Calculated properties

Compound & Symmetry & Case & Theory & Result \\
\hline
Mg$_{7}$PtMo$_{16}$O$_{56}$ (magnesium platinum molybdenum oxide) & P1, no. 1 & - & HSE & theoretical fundamental gap including spin–orbit effects 2.95 eV; mass density 3.56 g/cc; energy above the convex hull of competing phases 19 meV/atom \\
Li$_{8}$Sr$_{3}$Ca$_{3}$Si$_{4}$N$_{12}$ & P1, no. 1 & - & r²SCAN & compression modulus 78 GPa \\
Na$_{4}$CaWN$_{4}$ (sodium calcium tungsten nitride) & Cm, no. 8 & (010) surface plane & r²SCAN & surface formation energy 0.58 J/m² \\
Y$_{2}$AlO$_{4}$Cl & Pbcm, no. 57 & - & HSE & theoretical minimum direct band gap 6.16 eV \\
Mg3Zn15Ge2F40 & Pm & - & HSE & formation energy -2.61 eV atom⁻¹ \\
Mg$_{7}$GeSe$_{2}$S$_{6}$ & Fm$\bar{3}$m, no. 225 & - & r²SCAN+rVV10 & formation energy -1.42 eV atom⁻¹ \\
CaZn$_{2}$MnN$_{16}$H$_{32}$Cl$_{8}$ & P2/m, no. 10 & - & r²SCAN+rVV10 & V/N 9.7 Å³ per atom \\
KGaS$_{2}$ (potassium gallium sulfide) & C2/c, no. 15 & - & the study of doping limits (r²SCAN, against HSE06's band edges) & E$_{C}$ − E$_{F}$ at the n-type doping limit 0.51 eV \\